Crystal & System & Functional & Remark & Result \\
\hline
bare Ru(0001) & tetrakis(dimethylamido)hafnium adsorbed on a full inhibitor layer of 1,3-dimethylimidazol-2-ylidene (bound by IMe → C5H7N2* + ½ H2; 3.8 per nm²), 1.57 nm² cell & r²SCAN+rVV10 & - & shortest H···H distance between the molecule and an inhibitor 2.09 Å; height of the precursor's Hf relative to the undisturbed layer's topmost non-H atom 3.7 Å; adsorbate net charge from Bader analysis -0.01 e \\
pristine TiN(100) & tricarbonyl(trimethylenemethane)ruthenium adsorbed on a full inhibitor layer of trimethoxy(propyl)silane (bound by Si(nPr)(OMe)3 → SiC5H13O2* + CH3O*; 1.7 per nm²), simulation cell cross-section 1.78 nm² & r²SCAN+rVV10 & its electronic state is in doubt & shortest H···H distance between the molecule and an inhibitor 2.16 Å; height of the precursor's Ru relative to the undisturbed layer's topmost non-H atom 2.7 Å; adsorbate net charge from Bader analysis -0.04 e \\
bare tungsten(110) & bis(tert-butylimido)bis(dimethylamido)molybdenum adsorbed on a full inhibitor layer of 3-hexyne (bound by hexyne → C6H9* + ½ H2; 3.4 per nm²), simulation cell cross-section 1.48 nm² & r²SCAN+rVV10 & - & shortest H···H distance between the molecule and an inhibitor 2.19 Å; height of the precursor's Mo relative to the undisturbed layer's topmost non-H atom 3.9 Å; adsorbate net charge from Bader analysis 0.02 e \\
bare cobalt(0001) & bis(ethylcyclopentadienyl)ruthenium adsorbed on a full inhibitor layer of acetylacetone (enol) (bound by Hacac → C5H7O2* + ½ H2; 2.7 per nm²), simulation cell cross-section 1.47 nm² & r²SCAN+rVV10 & - & shortest H···H distance between the molecule and an inhibitor 2.19 Å; height of the precursor's Ru relative to the undisturbed layer's topmost non-H atom 3.2 Å; adsorbate net charge from Bader analysis 0.01 e \\
bare Mo(110) & bis(ethylbenzene)molybdenum adsorbed on a full inhibitor layer of aniline (bound by aniline → C6H6N* + ½ H2; 2.6 per nm²), 1.54 nm² cell & r²SCAN+rVV10 & - & shortest H···H distance between the molecule and an inhibitor 2.14 Å; height of the precursor's Mo relative to the undisturbed layer's topmost non-H atom 4.4 Å; adsorbate net charge from Bader analysis 0.05 e \\
hydroxylated m-ZrO$_2$($\bar{1}$11) surface (4.5 bridging OH/nm²) & tricarbonyl(trimethylenemethane)ruthenium adsorbed on a full inhibitor layer of butylphosphonic acid (bound by BuPO3H2 + OH* → PC4H10O3* + H2O; 4.5 per nm²), simulation cell cross-section 1.33 nm² & r²SCAN+rVV10 & the reference layer relaxed to a lower form & shortest H···H distance between the molecule and an inhibitor 2.12 Å; height of the precursor's Ru relative to the undisturbed layer's topmost non-H atom 1.1 Å; adsorbate net charge from Bader analysis 0.00 e \\
OH-terminated amorphous Al$_2$O$_3$ (7.2 OH nm⁻²) & Mo(C6H6)2 adsorbed on a full inhibitor layer of aniline (bound by aniline + OH* → C6H6N* + H2O; 4.5 per nm²), less one molecule per cell,, simulation cell cross-section 1.11 nm² & r²SCAN+rVV10 & one patch of a glass that a learned potential made; the slab has a lower form & shortest H···H distance between the molecule and an inhibitor 2.37 Å; height of the precursor's Mo relative to the undisturbed layer's topmost non-H atom 2.4 Å; adsorbate net charge from Bader analysis 0.00 e \\
OH-terminated amorphous HfO$_2$ (6.7 OH nm⁻²) & tetrakis(dimethylamido)hafnium adsorbed on a full inhibitor layer of methoxytrimethylsilane (bound by SiMe3(OMe) + H* → SiC3H9* + CH4O; 2.5 per nm²), simulation cell cross-section 1.19 nm² & r²SCAN+rVV10 & one patch of a glass that a learned potential made & shortest H···H distance between the molecule and an inhibitor 2.10 Å; height of the precursor's Hf relative to the undisturbed layer's topmost non-H atom 0.5 Å; adsorbate net charge from Bader analysis 0.00 e \\